DFT results

Within TM, N substituting for O (3-fold site) in Hf3TiO8 (P-43m) (1 in 16) is found to have a net spin magnetic moment per cell of 1 μ_B and a largest atomic spin magnetic moment of 0.491 μ_B.